Computed values

Interstitial H in zinc-blende AlAs [F-43m] (charge -1, C2v symmetry, local vibrational mode: the highest of 4) was studied in PBEsol at r2SCAN's lattice (remark: the cell may be too small), where its harmonic vibrational frequency (64-site supercell, single k-point) equals 1069 1/cm.
Ge on Si's site next to interstitial C in diamond cubic Si [Fd-3m] (charge -1, Cs symmetry, local vibrational mode: the 2nd highest of 2) was studied in DFT-r2SCAN, where its vibrational frequency in the harmonic approximation equals 866 1/cm, its harmonic vibrational frequency (64-site supercell, single k-point) equals 857 1/cm, its harmonic frequency with ¹³C substituted for ¹²C at the defect C atom equals 841 1/cm and its harmonic vibrational frequency with silicon-30 substituted for silicon-28 at a site 1.76 Å from the defect's carbon atom equals 860 1/cm.
Within RPBE at r2SCAN's lattice, the Si_Zr–Ti_Zr pair in monoclinic ZrO₂ [P2₁/c, #14] (charge 0, C1 symmetry, local vibrational mode: the highest of 3, mainly a stretch of O-Si) (remark: its lab check passed, but had no case like this; the structure may be metastable in r2SCAN) is found to have a vibrational frequency in the harmonic approximation of 876 1/cm.
A loss peak (mostly the bend of OH bonded to Hf and Si) in the infrared difference spectrum (after less before, reacting groups only, field normal to the surface, 20 cm-1 line width) of the step O-HfCl3* + NH3 → O-HfCl2(NH2)* + HCl (earlier: HfCl4 binds at O-H and loses Cl as HCl) on alpha-cristobalite SiO₂ (101) surface carrying 4.9 × 10¹⁴ single silanols/cm² (supercell cross-section 1.6 nm²) was studied in r2SCAN+rVV10 (remark: such values missed their lab check in r2SCAN+rVV10; the product may have lower forms), where its vibrational frequency in the harmonic approximation equals 1130 1/cm.